Calculated properties

Q: What does DFT-PBEsol give for TaOS (space group Pmn2₁) (external pressure of 6 GPa)?
A: The density of states within about 0.2 eV of the Fermi level is 0.520 states/eV per atom.

Task: estimate the HSE06@PBE result for Li₃AsO₄ (space group Pnma) (keeping the Li₃PO₄ lattice).
Answer: calculated band gap 6.4 eV

Task: estimate the SevenNet-l3i5 (machine-learned potential) result for Nb4CN3 (space group Pm-3m).
Answer: bulk modulus 290 GPa

Task: estimate the DFT-PBEsol result for In3GaN4 (space group Cm) (+2.4% biaxial strain in the (100) plane, other dimensions held).
Answer: mean in-plane stress, positive in tension 7.269 GPa

Q: What does DFT (r2SCAN) give for K₂CdZnP₂ (space group P6̄m2) (keeping the K₂CdZnAs₂ lattice)?
A: The calculated smallest direct gap is 0.291 eV.

Task: estimate the PET-OMAD-S (machine-learned potential) result for Sn₂Zn₂Se₃Te (space group P4/mmm).
Answer: elastic constant C44 17.60 GPa, Poisson's ratio (Hill average) 0.311, longitudinal speed of sound in a polycrystal 3.813 km/s, transverse speed of sound in a polycrystal 1.996 km/s and elastic Debye temperature 232.2 K

Q: What does PET-OMAD-S (machine-learned potential) give for Al2PAs (space group P213)?
A: The lowest optical phonon at the zone centre (negative if imaginary) is 84.44 cm⁻¹.

Task: estimate the PBE+U result for KMn4O8 (space group C2/m).
Answer: lattice constant a 10.35 Å, lattice constant b 5.815 Å, lattice constant c 7.424 Å and β of the conventional cell 117.1 °